DFT results

[TASK] an O vacancy with added NH near the interface of amorphous HfO2 on amorphous In2O3, 0.0 Å into the amorphous HfO2 from interface 1 (remark: one site in one model; a metastable level in HSE06; the glass itself may hold the carrier; the passivant doesn't stay bonded at the defect; includes a wider rearrangement of the stack; its depth differs with its charge; the same calculation in HSE06 missed its lab check): defect level (+3/+2) above E_V of a-In₂O₃ = 1.36 eV